Simulation summary

Task: estimate the HSE result for Sr2MgAl in P4mm.
Answer: formation energy per atom 0.0 eV/atom

Q: What does AM05 give for the Nb-Ag compound Nb2Ag in I4/mmm?
A: The formation energy per atom is 0.1 eV/atom.

Q: What does r2SCAN+rVV10 give for Ge2NiF6 in P-3?
A: The formation energy per atom is -2.2 eV/atom.

Task: estimate the optB88-vdW result for the Ti-Ru-Al compound Ti4Ru3Al in Pmmm (remark: doubtful: it includes the strain energy of another functional's geometry).
Answer: formation energy per atom -0.6 eV/atom

Q: What does r2SCAN+D3(BJ) give for Hf3S4Se2 in P3m1?
A: The formation energy per atom is -1.8 eV/atom.

Task: estimate the r2SCAN+rVV10 result for LaNi2Al3 in P6/mmm.
Answer: formation energy per atom -0.6 eV/atom

Task: estimate the SCAN result for CaAuSi (calcium gold silicide) in P4/nmm.
Answer: formation energy per atom -0.6 eV/atom

Q: What does HSE give for the Mo-Cu-Ga compound Mo4CuGa in I422 (remark: doubtful: it includes the strain energy of another functional's geometry)?
A: The formation energy per atom is 0.2 eV/atom.

Task: estimate the GGA-PBEsol result for MgInP (magnesium indium phosphide) in P3m1.
Answer: formation energy per atom -0.2 eV/atom

Task: estimate the PET-OMat-S (machine-learned potential) result for ScZr4NbSi4 in P4/m.
Answer: formation energy per atom -0.8 eV/atom

Q: What does LAK give for ScSn2TaO6 in Amm2 (remark: doubtful: it includes the strain energy of another functional's geometry)?
A: The formation energy per atom is -2.6 eV/atom.

Q: What does LDA give for PbGaAlS4 (lead gallium aluminum sulfide) in P4/nbm (remark: doubtful: it includes the strain energy of another functional's geometry)?
A: The formation energy per atom is -0.9 eV/atom.